DFT results

[r²SCAN+rVV10] α-cristobalite SiO₂(101) at a hydroxyl coverage of 4.9 nm⁻² (one OH per silanol Si), reaction Ge-O-H* + AlMe3 → Ge-O-AlMe2* + CH4 (next cycle's ligand exchange; following O-H* + GeCl4 → O-GeCl3* + HCl and then O-GeCl3* + H2O → O-GeCl2(OH)* + HCl and then O-GeCl2(OH)* + H2O → O-GeCl(OH)2* + HCl and then O-GeCl(OH)2* + H2O → O-Ge(OH)3* + HCl; the grafted Ge is bonded to one O of the surface), 1.63 nm² supercell: TS bond length of the new H-C bond = 1.56 Å, TS bond length of the new Al-O bond = 1.92 Å, TS bond length of the scissile O-H bond = 1.14 Å, TS bond length of the scissile Al-C bond = 2.08 Å, TS imaginary frequency (lower bound) = 881 cm⁻¹